Simulation summary

Within DFT-r2SCAN, La2Ni3Sn4Zn (space group P-4m2, tetragonal) is found to have a 5d-projected local density of states at the Fermi level per eV per lanthanum atom of 0.61, a 4f-projected local density of states at the Fermi level per eV per lanthanum atom of 0.093, a 3d-projected local density of states at the Fermi level per eV per nickel atom of 0.50, a 3d-projected local density of states at the Fermi level per eV per zinc atom of 0.010, a 5s-projected local density of states at the Fermi level per eV per tin atom of 0.032 and a 5p-projected local density of states at the Fermi level per eV per tin atom of 0.29.

Y4N3S (space group R-3m) was studied in DFT-r2SCAN, where its 4d-projected local density of states at the Fermi level per eV per yttrium atom equals 0.28, its 2p-projected local density of states at the Fermi level per eV per nitrogen atom equals 0.053 and its 3p-projected local density of states at the Fermi level per eV per sulfur atom equals 0.032.

Within DFT-r2SCAN, BiNi2Zr2 (space group P4/mbm, tetragonal) is found to have a 4d-projected local density of states at the Fermi level per eV per zirconium atom of 0.54, a 3d-projected local density of states at the Fermi level per eV per nickel atom of 0.22, a 6s-projected local density of states at the Fermi level per eV per bismuth atom of 0.030 and a 6p-projected local density of states at the Fermi level per eV per bismuth atom of 0.13.

Within DFT-r2SCAN, CrFe2Pt8 (space group C2/m, monoclinic) is found to have a 3d-projected local density of states at the Fermi level per eV per chromium atom of 0.80, a 3d-projected local density of states at the Fermi level per eV per iron atom of 0.58 and a 5d-projected local density of states at the Fermi level per eV per platinum atom of 0.59.

AlPd6Te (space group P4/mmm, tetragonal) was studied in DFT-r2SCAN, where its 4d-projected local density of states at the Fermi level per eV per palladium atom equals 0.39, its 3p-projected local density of states at the Fermi level per eV per aluminum atom equals 0.082, its 5s-projected local density of states at the Fermi level per eV per tellurium atom equals 0.046 and its 5p-projected local density of states at the Fermi level per eV per tellurium atom equals 0.85.

Pt4Y5 (space group Pnma, orthorhombic) was studied in DFT-r2SCAN, where its 4d-projected local density of states at the Fermi level per eV per yttrium atom equals 0.85 and its 5d-projected local density of states at the Fermi level per eV per platinum atom equals 0.13.

Within DFT-r2SCAN, Au5Ca4Pd2 (space group P2/m, monoclinic) is found to have a 3d-projected local density of states at the Fermi level per eV per calcium atom of 0.24, a 4d-projected local density of states at the Fermi level per eV per palladium atom of 0.14 and a 5d-projected local density of states at the Fermi level per eV per gold atom of 0.052.

AgGa4 (space group Imma, orthorhombic) was studied in DFT-r2SCAN, where its 4d-projected local density of states at the Fermi level per eV per silver atom equals 0.075, its 4s-projected local density of states at the Fermi level per eV per gallium atom equals 0.13 and its 4p-projected local density of states at the Fermi level per eV per gallium atom equals 0.27.

Within DFT-r2SCAN, Sr2Zn4In3Ge (space group P-4m2) is found to have a 4d-projected local density of states at the Fermi level per eV per strontium atom of 0.40, a 3d-projected local density of states at the Fermi level per eV per zinc atom of 0.012, a 5s-projected local density of states at the Fermi level per eV per indium atom of 0.061, a 5p-projected local density of states at the Fermi level per eV per indium atom of 0.55, a 4s-projected local density of states at the Fermi level per eV per germanium atom of 0.076 and a 4p-projected local density of states at the Fermi level per eV per germanium atom of 0.47.

Within DFT-r2SCAN, Cu2IrNi (space group P4mm, tetragonal) is found to have a 3d-projected local density of states at the Fermi level per eV per nickel atom of 0.59, a 5d-projected local density of states at the Fermi level per eV per iridium atom of 0.84 and a 3d-projected local density of states at the Fermi level per eV per copper atom of 0.12.

Within DFT-r2SCAN, YbAuZn (space group Pnma) is found to have a 5d-projected local density of states at the Fermi level per eV per ytterbium atom of 0.79, a 4f-projected local density of states at the Fermi level per eV per ytterbium atom of 0.81, a 5d-projected local density of states at the Fermi level per eV per gold atom of 0.060 and a 3d-projected local density of states at the Fermi level per eV per zinc atom of 0.006.

In2Pt9Zn (space group P4/mmm, tetragonal) was studied in DFT-r2SCAN, where its 5d-projected local density of states at the Fermi level per eV per platinum atom equals 0.84, its 3d-projected local density of states at the Fermi level per eV per zinc atom equals 0.014, its 5s-projected local density of states at the Fermi level per eV per indium atom equals 0.17 and its 5p-projected local density of states at the Fermi level per eV per indium atom equals 0.11.